DFT results

crystal; space group; experimental value; functional; formation energy per atom [eV atom⁻¹]
YSc2Ge6SbTe12; No. 12; -; r2SCAN; -0.5
HfSi; No. 141; HfSi (Pnma): formation enthalpy -34 kcal/mol (298 K, listed as formation energy); r2SCAN; -0.8
Cs2GeF6; No. 225; -; r2SCAN+rVV10; -3.1
Hf3Pd5In; No. 129; -; r2SCAN; -0.7
Co5Ga2Ge2; No. 166; -; r2SCAN; 0.0
BiGaO3; R-3; -; HSE06+D3; -1.5
BaTeO2F4; No. 1; -; r2SCAN; -2.5
Ag2GaO3; No. 12; -; r2SCAN; -0.9